Simulation summary

r²SCAN gives the (10-10) surface plane of alpha-NiS (P63/mmc) (6.0 Å film) (remark: doubtful) a DOS within ~0.2 eV of EF of 0.472 states/eV per atom.